initially bare β-Si3N4(10-10), then modified (added HF: 0.8 per nm²), recoil ejection of NH from the surface, 1.32 nm² cell, 0 K, one simulation of a 9.198 eV kick along the outward normal to the whole NH unit, which is anchored by 2 N-Si bonds and whose N sits 2.06 Å below the top atom; r²SCAN molecular dynamics; force pulling the NH back (at 91.62 fs): -0.01 eV/Å